AgMgGaTe₃ in Cm
functional: r2SCAN+rVV10
theoretical lowest direct energy gap with spin–orbit effects: 0.55 eV

cesium tetrafluoroaurate(III) (CsAuF₄) in Immm
functional: DFT (r2SCAN)
static relative permittivity: 5.2